First-principles data

1. Nb4N5 (I4/m), (0 0 1) slab, 6.4 Å slab: PBEsol WF 3.3 eV
2. Sb2Te3, two-dimensional crystal, in-plane strain ε_xx = ε_yy = -2%: HSE03 EA 4.0 eV